| Compound | System | Method | Result |
|---|---|---|---|
| gaseous BeMe2 | name: dimethylberyllium | ωB97X-D3(BJ) | Be Hirshfeld charge 0.41 e; Hirshfeld charge per methyl ligand -0.20 e |
| gaseous BeMe⁺ | singlet, cation of: methylberyllium | ωB97X-D3(BJ) | Be Hirshfeld charge 0.95 e; Hirshfeld (stockholder) charge of the coordinated methyl group 0.04 e |
| gaseous Be(OH) | name: hydroxoberyllium | ωB97X-D3(BJ) | Be Hirshfeld charge 0.23 e; Hirshfeld charge on the hydroxyl group -0.23 e; integrated spin density on the Be atom (Hirshfeld partitioning) 0.97; Hirshfeld Nα − Nβ for the hydroxo ligand 0.03 |